SrRuO3 (space group P63mc), at 15 GPa by PBEsol+DMFT -> long-time d-shell moment in the paramagnet (maximum over sites) 0.628 Bohr magnetons, largest instantaneous d-shell magnetic moment 1.605 Bohr magnetons, quasi-particle mass in units of the bare band mass 1.740